{"formula": "Sc2TeSe", "sg": "R3m", "xc": "HSE06", "density of states within about 0.4 eV of the Fermi energy [states/eV per atom]": 0.308, "polycrystalline shear modulus in the Voigt-Reuss-Hill approximation [GPa]": 47.94, "polycrystalline Young's modulus (Hill) [GPa]": 120.1, "elastic stiffness c11 [GPa]": 133.2, "elastic stiffness c12 [GPa]": 42.21, "elastic stiffness c13 [GPa]": 58.48}
{"formula": "(001) α-cristobalite SiO2 surface", "case": "10.6 Å film", "xc": "HSE06", "E_vac − E_VBM [eV]": 9.3, "experiment": "SiO2 (amorphous): ionisation energy = 9.4 eV"}
{"formula": "TaW3Mo2", "sg": "P4/mmm", "case": "Fe substituting for W (next to 4 Mo and 4 W), 1 in 12", "xc": "PBEsol", "density of states within about 0.4 eV of the Fermi energy [states/eV per atom]": 0.541, "spin polarization near E_F [%]": 10.53, "total spin magnetic moment of the cell [μ_B]": 1.984, "largest atomic spin magnetic moment [μ_B]": 2.055}
{"formula": "Sn3GeS4Se2Te2", "sg": "Cm", "xc": "HSE06+D3(BJ)", "calculated band gap [eV]": 0.5}
{"formula": "Fe12B5Si", "sg": "Immm", "xc": "LDA", "density of states within about 0.4 eV of the Fermi energy [states/eV per atom]": 0.997, "spin polarization near E_F [%]": -27.74, "largest atomic spin magnetic moment [μ_B]": 2.040}
{"formula": "Heusler NbRu2Al", "case": "substitutional Ti on the Al site, 1 in 8", "xc": "PET-OMat-S (machine-learned potential)", "ΔE_sub [eV]": 0.5}
{"formula": "Sc3Te2Se2", "sg": "C2/m", "case": "(110) surface, 3.7 Å film", "xc": "HSE06", "density of states within about 0.2 eV of the Fermi energy [states/eV per atom]": 0.644}
{"formula": "(11-20) Ba2Pd6GaAl surface", "sg": "R-3", "case": "10.0 Å film", "xc": "PBEsol", "average nearest-neighbor distance [Å]": 2.572, "vertical distance between the film's topmost and bottommost nuclei [Å]": 9.538, "minimum interatomic distance [Å]": 2.421}